crystal, symmetry, case, method, surface energy γ [J m⁻²]
ZrTi2Mn3, "R3m, #160", (21-31) facet, DFT (r2SCAN), 2.0
CaNiPd6, "Fm-3m, #225", (311) facet, DFT (r2SCAN), 1.4
MnSc2S4, "Imma, #74", (110) facet, DFT (r2SCAN), 0.5
LiGeTe2, P2/m, (101) surface, r2SCAN+rVV10, 0.3